Relaxed structures from a DFT study of interstitial C at the C core of the 90° Shockley partial in SiC (F-43m)

They can include metastable forms and reference structures, such as a clean host or a free molecule. Learned potentials proposed many of the starting structures, and made any amorphous part.

The defect in the perfect supercell (C289Si288, charge +2), relaxed in r2SCAN:
577
Lattice="16.0065 -15.0911 0 16.0065 15.0911 0 0 0 12.3218" pbc="T T T"
C 16.007 -13.204 0
Si 17.787 -12.575 0
C 12.449 -10.69 0
C 17.785 -10.69 0
Si 14.227 -10.06 0
Si 19.56 -10.062 0
C 8.893 -8.173 0
C 14.227 -8.176 0
C 19.561 -8.175 0
Si 10.671 -7.545 0
Si 16.003 -7.547 0
Si 21.332 -7.547 0
C 10.671 -5.66 0
C 16.002 -5.661 0
C 21.32 -5.658 0
C 26.164 -5.296 -0.001
Si 7.119 -5.03 0
Si 12.448 -5.033 0
Si 17.774 -5.031 0
Si 23.07 -5.014 0
C 28.459 -3.161 0
C 7.116 -3.144 0
C 12.449 -3.147 0
C 17.781 -3.145 0
C 23.11 -3.137 0
Si 3.567 -2.513 0
Si 8.895 -2.519 0
Si 14.226 -2.52 0
Si 19.553 -2.511 0
Si 24.866 -2.473 0
C 3.56 -0.627 0
C 8.893 -0.631 0
C 14.229 -0.633 0
C 19.56 -0.627 0
C 24.89 -0.608 0
C 30.236 -0.626 0
Si 0.009 0.006 0
Si 5.339 -0.002 0
Si 10.672 -0.011 0
Si 16.005 -0.004 0
Si 21.334 0.008 0
Si 26.676 0.01 0
C 5.336 1.887 0
C 10.673 1.879 0
C 16.008 1.884 0
C 21.34 1.89 0
C 26.677 1.889 0
Si 7.113 2.506 0
Si 12.455 2.491 0
Si 17.786 2.514 0
Si 23.116 2.525 0
Si 28.456 2.519 0
C 7.112 4.4 0
C 12.456 4.385 0
C 17.787 4.401 0
C 23.12 4.406 0
Si 8.885 4.997 0
Si 14.239 5.014 0
Si 19.567 5.032 0
Si 24.899 5.034 0
C 8.91 6.92 0
C 14.238 6.911 0
C 19.567 6.918 0
Si 10.737 7.239 0
Si 16.027 7.541 0
Si 21.347 7.548 0
C 11.189 9.066 0
C 16.025 9.433 0
C 21.346 9.433 0
Si 12.761 10.101 0
Si 17.81 10.064 0
C 17.793 11.949 0
Si 14.257 12.595 0
Si 15.119 -12.574 1.541
C 15.117 -10.691 1.54
C 20.453 -10.689 1.54
Si 11.56 -10.059 1.54
Si 16.894 -10.062 1.54
C 11.56 -8.175 1.54
C 16.893 -8.176 1.54
C 22.232 -8.173 1.538
Si 8.006 -7.544 1.54
Si 13.337 -7.547 1.54
Si 18.667 -7.547 1.54
C 8.005 -5.659 1.54
C 13.337 -5.661 1.54
C 18.663 -5.66 1.541
Si 9.783 -5.032 1.54
Si 15.112 -5.033 1.54
Si 20.429 -5.026 1.543
C 4.451 -3.143 1.541
C 9.783 -3.146 1.54
C 15.115 -3.147 1.54
C 20.445 -3.142 1.541
Si 6.23 -2.516 1.54
Si 11.56 -2.521 1.54
Si 16.89 -2.516 1.54
Si 22.213 -2.503 1.545
C 0.893 -0.626 1.541
C 6.226 -0.629 1.54
C 11.561 -0.633 1.541
C 16.894 -0.63 1.54
C 22.226 -0.623 1.541
C 27.566 -0.63 1.538
Si 2.674 0.002 1.541
Si 8.005 -0.006 1.541
Si 13.34 -0.011 1.541
Si 18.67 0.002 1.54
Si 23.998 0.02 1.543
Si 29.349 0.007 1.542
C 2.669 1.887 1.54
C 8.003 1.883 1.541
C 13.342 1.878 1.542
C 18.674 1.887 1.54
C 24.006 1.897 1.541
C 29.345 1.886 1.54
Si 4.447 2.514 1.541
Si 9.782 2.497 1.542
Si 15.121 2.506 1.541
Si 20.451 2.519 1.54
Si 25.787 2.522 1.54
C 9.785 4.392 1.543
C 15.121 4.397 1.542
C 20.453 4.404 1.54
C 25.788 4.404 1.54
Si 6.22 5.025 1.542
Si 16.903 5.026 1.541
Si 22.232 5.035 1.54
C 16.902 6.916 1.542
C 22.233 6.919 1.54
Si 18.685 7.546 1.541
C 18.684 9.433 1.542
Si 20.464 10.062 1.541
C 15.128 11.949 1.543
Si 16.914 12.583 1.542
C 23.936 -5.659 1.565
C 25.764 -3.074 1.565
Si 27.573 -2.505 1.555
Si 11.577 4.964 1.564
C 11.594 6.861 1.583
Si 7.996 7.536 1.555
Si 13.379 7.518 1.555
C 13.403 9.419 1.583
Si 15.186 10.068 1.564
Si 25.599 -4.896 1.748
C 16.007 -13.205 3.08
Si 17.786 -12.576 3.081
C 12.449 -10.69 3.08
C 17.784 -10.69 3.08
Si 14.227 -10.06 3.081
Si 19.56 -10.063 3.081
C 8.893 -8.173 3.08
C 14.227 -8.176 3.08
C 19.56 -8.176 3.08
Si 10.672 -7.545 3.08
Si 16.003 -7.547 3.08
Si 21.331 -7.549 3.083
C 10.671 -5.66 3.08
C 16.001 -5.662 3.08
C 21.312 -5.659 3.089
Si 7.119 -5.03 3.081
Si 12.448 -5.033 3.08
Si 17.773 -5.031 3.081
Si 23.061 -5.019 3.119
C 7.116 -3.144 3.081
C 12.449 -3.147 3.08
C 17.78 -3.145 3.08
C 23.107 -3.134 3.088
C 28.457 -3.142 3.083
Si 3.566 -2.513 3.082
Si 8.895 -2.518 3.081
Si 14.226 -2.52 3.08
Si 19.552 -2.511 3.082
Si 24.868 -2.463 3.119
C 3.56 -0.628 3.081
C 8.894 -0.631 3.081
C 14.229 -0.633 3.081
C 19.56 -0.627 3.08
C 24.889 -0.601 3.089
C 30.235 -0.628 3.08
Si 0.005 0.004 3.081
Si 5.339 -0.001 3.081
Si 10.672 -0.009 3.081
Si 16.005 -0.004 3.081
Si 21.333 0.008 3.082
Si 26.677 0.011 3.083
C 5.337 1.887 3.081
C 10.674 1.881 3.082
C 16.008 1.884 3.081
C 21.34 1.891 3.08
C 26.677 1.889 3.08
Si 7.114 2.51 3.081
Si 12.456 2.492 3.088
Si 17.786 2.514 3.08
Si 23.116 2.525 3.081
Si 28.457 2.52 3.081
C 7.114 4.401 3.08
C 12.463 4.38 3.096
C 17.788 4.401 3.081
C 23.12 4.407 3.08
Si 8.89 5.019 3.085
Si 14.242 5.015 3.088
Si 19.567 5.032 3.08
Si 24.899 5.034 3.08
C 8.891 6.915 3.083
C 14.243 6.907 3.092
C 19.567 6.918 3.081
Si 10.661 7.532 3.089
Si 16.026 7.539 3.088
Si 21.347 7.548 3.081
C 10.661 9.44 3.067
C 16.032 9.427 3.096
C 21.346 9.433 3.081
Si 12.459 10.075 3.089
Si 17.81 10.063 3.088
C 17.792 11.948 3.082
Si 14.238 12.583 3.085
Si 15.118 -12.575 4.621
C 15.117 -10.691 4.621
C 20.452 -10.69 4.621
Si 11.56 -10.059 4.621
Si 16.894 -10.062 4.621
C 11.56 -8.175 4.621
C 16.893 -8.176 4.62
C 22.228 -8.173 4.621
Si 8.006 -7.544 4.62
Si 13.337 -7.547 4.621
Si 18.667 -7.547 4.621
Si 24 -7.548 4.626
C 8.006 -5.659 4.621
C 13.336 -5.662 4.62
C 18.661 -5.66 4.623
C 24 -5.656 4.624
Si 9.784 -5.032 4.621
Si 15.111 -5.033 4.62
Si 20.427 -5.026 4.629
Si 25.775 -5.021 4.642
C 4.45 -3.143 4.621
C 9.783 -3.145 4.621
C 15.115 -3.147 4.62
C 20.442 -3.141 4.623
C 25.782 -3.136 4.624
Si 6.23 -2.515 4.621
Si 11.561 -2.52 4.621
Si 16.889 -2.516 4.62
Si 22.211 -2.501 4.628
Si 27.566 -2.505 4.626
C 0.891 -0.629 4.621
C 6.227 -0.628 4.621
C 11.562 -0.632 4.621
C 16.894 -0.631 4.62
C 22.224 -0.62 4.623
C 27.565 -0.626 4.621
Si 2.671 0.001 4.621
Si 8.005 -0.003 4.621
Si 13.341 -0.01 4.623
Si 18.669 0.002 4.62
Si 23.997 0.022 4.629
Si 29.347 0.005 4.622
C 2.668 1.886 4.621
C 8.005 1.886 4.621
C 13.344 1.878 4.625
C 18.674 1.887 4.62
C 24.005 1.898 4.623
C 29.345 1.886 4.621
Si 4.446 2.514 4.621
Si 9.783 2.507 4.622
Si 15.122 2.507 4.623
Si 20.451 2.52 4.62
Si 25.787 2.522 4.621
C 9.784 4.4 4.621
C 15.124 4.396 4.625
C 20.454 4.404 4.62
C 25.788 4.404 4.62
Si 6.221 5.027 4.622
Si 11.562 5.021 4.625
Si 16.904 5.026 4.623
Si 22.232 5.036 4.62
C 11.562 6.919 4.619
C 16.904 6.913 4.625
C 22.233 6.92 4.62
Si 13.345 7.541 4.624
Si 18.685 7.545 4.623
C 13.337 9.43 4.619
C 18.685 9.431 4.625
Si 15.127 10.063 4.625
Si 20.464 10.062 4.623
C 15.12 11.946 4.621
Si 16.904 12.579 4.622
C 16.007 -13.205 6.161
Si 17.786 -12.576 6.161
C 12.449 -10.69 6.161
C 17.784 -10.69 6.161
Si 14.227 -10.061 6.161
Si 19.56 -10.062 6.161
C 8.893 -8.173 6.161
C 14.226 -8.176 6.161
C 19.56 -8.175 6.161
Si 10.672 -7.545 6.161
Si 16.002 -7.547 6.161
Si 21.332 -7.546 6.161
C 10.671 -5.66 6.161
C 15.999 -5.662 6.161
C 21.331 -5.657 6.161
Si 7.12 -5.03 6.161
Si 12.448 -5.033 6.161
Si 17.77 -5.03 6.161
Si 23.101 -5.022 6.161
C 7.117 -3.144 6.161
C 12.449 -3.147 6.161
C 17.778 -3.144 6.161
C 23.111 -3.138 6.161
C 28.455 -3.143 6.161
Si 3.563 -2.514 6.161
Si 8.895 -2.517 6.161
Si 14.226 -2.521 6.161
Si 19.549 -2.51 6.161
Si 24.885 -2.5 6.161
C 3.559 -0.628 6.161
C 8.894 -0.629 6.161
C 14.23 -0.635 6.161
C 19.558 -0.626 6.161
C 24.893 -0.62 6.161
C 30.235 -0.629 6.161
Si 0.003 0.002 6.161
Si 5.338 -0.001 6.161
Si 10.673 -0.006 6.161
Si 16.006 -0.005 6.161
Si 21.331 0.011 6.161
Si 26.674 0.009 6.161
C 5.337 1.887 6.161
C 10.673 1.884 6.161
C 16.01 1.882 6.161
C 21.339 1.893 6.161
C 26.676 1.889 6.161
Si 7.114 2.511 6.161
Si 12.452 2.507 6.161
Si 17.787 2.513 6.161
Si 23.115 2.529 6.161
Si 28.456 2.519 6.161
C 7.114 4.402 6.161
C 12.453 4.401 6.161
C 17.79 4.399 6.161
C 23.119 4.409 6.161
Si 8.89 5.025 6.161
Si 14.234 5.024 6.161
Si 19.568 5.031 6.161
Si 24.899 5.035 6.161
C 8.892 6.918 6.161
C 14.231 6.915 6.161
C 19.57 6.917 6.161
Si 10.669 7.54 6.161
Si 16.015 7.543 6.161
Si 21.349 7.548 6.161
C 10.672 9.432 6.161
C 16.009 9.43 6.161
C 21.349 9.433 6.161
Si 12.454 10.065 6.161
Si 17.794 10.062 6.161
C 17.788 11.947 6.161
Si 14.233 12.581 6.161
Si 15.118 -12.575 7.701
C 15.117 -10.691 7.701
C 20.452 -10.69 7.701
Si 11.56 -10.059 7.701
Si 16.894 -10.062 7.701
C 11.56 -8.175 7.701
C 16.893 -8.176 7.701
C 22.228 -8.174 7.701
Si 8.006 -7.544 7.701
Si 13.337 -7.547 7.701
Si 18.667 -7.547 7.7
Si 24 -7.548 7.696
C 8.006 -5.659 7.701
C 13.336 -5.662 7.701
C 18.661 -5.66 7.699
C 24 -5.656 7.698
Si 9.784 -5.032 7.701
Si 15.111 -5.033 7.701
Si 20.427 -5.026 7.693
Si 25.775 -5.021 7.679
C 4.45 -3.143 7.7
C 9.783 -3.145 7.701
C 15.115 -3.147 7.701
C 20.442 -3.141 7.699
C 25.782 -3.136 7.698
Si 6.23 -2.515 7.701
Si 11.561 -2.52 7.701
Si 16.889 -2.516 7.701
Si 22.211 -2.501 7.693
Si 27.566 -2.505 7.696
C 0.891 -0.629 7.701
C 6.227 -0.628 7.701
C 11.562 -0.632 7.7
C 16.894 -0.631 7.702
C 22.224 -0.62 7.699
C 27.565 -0.626 7.701
Si 2.671 0.001 7.701
Si 8.005 -0.003 7.701
Si 13.341 -0.01 7.699
Si 18.669 0.002 7.702
Si 23.997 0.022 7.693
Si 29.347 0.005 7.7
C 2.668 1.886 7.701
C 8.005 1.886 7.701
C 13.344 1.878 7.697
C 18.674 1.887 7.702
C 24.005 1.898 7.699
C 29.345 1.886 7.701
Si 4.446 2.514 7.701
Si 9.783 2.507 7.7
Si 15.122 2.507 7.699
Si 20.451 2.52 7.702
Si 25.787 2.522 7.7
C 9.784 4.4 7.701
C 15.124 4.396 7.697
C 20.454 4.404 7.702
C 25.788 4.404 7.701
Si 6.221 5.027 7.7
Si 11.562 5.021 7.697
Si 16.904 5.026 7.699
Si 22.232 5.036 7.702
C 11.562 6.919 7.703
C 16.904 6.913 7.697
C 22.233 6.92 7.701
Si 13.345 7.541 7.698
Si 18.685 7.545 7.699
C 13.337 9.43 7.703
C 18.685 9.431 7.697
Si 15.127 10.063 7.697
Si 20.464 10.062 7.699
C 15.12 11.946 7.701
Si 16.904 12.579 7.7
C 16.007 -13.205 9.241
Si 17.786 -12.576 9.241
C 12.449 -10.69 9.241
C 17.784 -10.69 9.241
Si 14.227 -10.06 9.241
Si 19.56 -10.063 9.241
C 8.893 -8.173 9.242
C 14.227 -8.176 9.241
C 19.56 -8.176 9.242
Si 10.672 -7.545 9.241
Si 16.003 -7.547 9.241
Si 21.331 -7.549 9.239
C 10.671 -5.66 9.242
C 16.001 -5.662 9.241
C 21.312 -5.659 9.233
Si 7.119 -5.03 9.241
Si 12.448 -5.033 9.241
Si 17.773 -5.031 9.24
Si 23.061 -5.019 9.203
C 7.116 -3.144 9.241
C 12.449 -3.147 9.241
C 17.78 -3.145 9.241
C 23.107 -3.134 9.233
C 28.457 -3.142 9.239
Si 3.566 -2.513 9.24
Si 8.895 -2.518 9.241
Si 14.226 -2.52 9.241
Si 19.552 -2.511 9.24
Si 24.868 -2.463 9.203
C 3.56 -0.628 9.241
C 8.894 -0.631 9.241
C 14.229 -0.633 9.241
C 19.56 -0.627 9.241
C 24.889 -0.601 9.233
C 30.235 -0.628 9.241
Si 0.005 0.004 9.24
Si 5.339 -0.001 9.241
Si 10.672 -0.009 9.24
Si 16.005 -0.004 9.241
Si 21.333 0.008 9.24
Si 26.677 0.011 9.239
C 5.337 1.887 9.241
C 10.674 1.881 9.239
C 16.008 1.884 9.241
C 21.34 1.891 9.241
C 26.677 1.889 9.242
Si 7.114 2.51 9.24
Si 12.456 2.492 9.234
Si 17.786 2.514 9.241
Si 23.116 2.525 9.241
Si 28.457 2.52 9.241
C 7.114 4.401 9.241
C 12.463 4.38 9.226
C 17.788 4.401 9.241
C 23.12 4.407 9.241
Si 8.89 5.019 9.237
Si 14.242 5.015 9.234
Si 19.567 5.032 9.241
Si 24.899 5.034 9.241
C 8.891 6.915 9.239
C 14.243 6.907 9.23
C 19.567 6.918 9.241
Si 10.661 7.533 9.233
Si 16.026 7.539 9.234
Si 21.347 7.548 9.241
C 16.031 9.427 9.226
C 21.346 9.433 9.241
Si 12.458 10.075 9.233
Si 17.81 10.063 9.234
C 17.792 11.948 9.239
Si 14.238 12.583 9.237
C 10.66 9.44 9.255
Si 25.598 -4.896 10.573
C 11.594 6.861 10.739
C 13.403 9.419 10.739
Si 15.119 -12.574 10.781
C 15.117 -10.691 10.782
C 20.453 -10.689 10.782
Si 11.56 -10.059 10.781
Si 16.894 -10.062 10.781
C 11.56 -8.175 10.782
C 16.893 -8.176 10.782
C 22.232 -8.173 10.784
Si 8.006 -7.544 10.781
Si 13.337 -7.547 10.782
Si 18.667 -7.547 10.781
C 8.005 -5.659 10.781
C 13.337 -5.661 10.782
C 18.663 -5.66 10.781
C 23.936 -5.659 10.756
Si 9.783 -5.032 10.781
Si 15.112 -5.033 10.781
Si 20.429 -5.026 10.779
C 4.451 -3.143 10.781
C 9.783 -3.146 10.781
C 15.115 -3.147 10.782
C 20.445 -3.142 10.781
C 25.763 -3.074 10.756
Si 6.23 -2.516 10.781
Si 11.56 -2.521 10.781
Si 16.89 -2.516 10.781
Si 22.213 -2.503 10.777
Si 27.573 -2.505 10.767
C 0.893 -0.626 10.781
C 6.226 -0.629 10.781
C 11.561 -0.633 10.781
C 16.894 -0.63 10.782
C 22.226 -0.623 10.781
C 27.566 -0.63 10.784
Si 2.674 0.002 10.781
Si 8.005 -0.006 10.781
Si 13.34 -0.011 10.781
Si 18.67 0.002 10.781
Si 23.998 0.02 10.779
Si 29.349 0.007 10.779
C 2.669 1.887 10.781
C 8.003 1.883 10.781
C 13.342 1.878 10.78
C 18.674 1.887 10.782
C 24.006 1.897 10.781
C 29.345 1.886 10.782
Si 4.447 2.514 10.781
Si 9.782 2.497 10.78
Si 15.121 2.506 10.781
Si 20.451 2.519 10.782
Si 25.787 2.522 10.781
C 9.784 4.392 10.779
C 15.121 4.397 10.78
C 20.453 4.404 10.782
C 25.788 4.404 10.782
Si 6.22 5.025 10.779
Si 11.577 4.964 10.758
Si 16.903 5.026 10.781
Si 22.232 5.035 10.781
C 16.902 6.916 10.78
C 22.233 6.919 10.781
Si 7.996 7.536 10.767
Si 13.379 7.518 10.767
Si 18.685 7.546 10.781
C 18.684 9.433 10.78
Si 15.186 10.068 10.758
Si 20.464 10.062 10.781
C 15.128 11.949 10.779
Si 16.914 12.583 10.78
